Computed values

Calculations on LaLuRh₆B₄ (space group P6/mmm, No. 191) with WC yield a near-Fermi-level density of states (DOS, window half-width ≈ 0.4 eV) of 0.381 states/eV per atom.

With DFT-LDA, we obtain for Ag substituting for Fe in bcc Fe (space group Im-3m) (1 in 32) a near-Fermi-level density of states (DOS, window half-width ≈ 0.4 eV) of 1.037 states/eV per atom, a spin polarisation near the Fermi level of 16.78 % and a maximum spin magnetic moment on a single atom of 2.192 μ_B.

Calculations on Si2CGe (space group R3m) with GFN1-xTB (tight binding) yield a near-Fermi-level density of states (DOS, window half-width ≈ 0.4 eV) of 0.116 states/eV per atom.

Calculations on antimony substituting for tantalum in Ta₄Nb₂N₃ (space group C2/m, No. 12) (doped with 25% antimony) with DFT (PBEsol) yield a near-Fermi-level density of states (DOS, window half-width ≈ 0.4 eV) of 0.354 states/eV per atom.